Simulation summary

r2SCAN+rVV10 on rescaled rev-vdW-DF2 geometries predicts that an interstitial nitrogen impurity just beneath the (111) face of iridium (N coverage 10.3 atoms/nm² (6 per cell), most weakly bound atom at its most stable subsurface site within 2.15 Å of the surface, the rest staying adsorbed) (remark: the same calculation in rev-vdW-DF2 missed its lab check on pure metals; reference state: metastable, as a structure with two adatoms bonded lies lower) has an energy relative to the N adatom of 0.75 eV.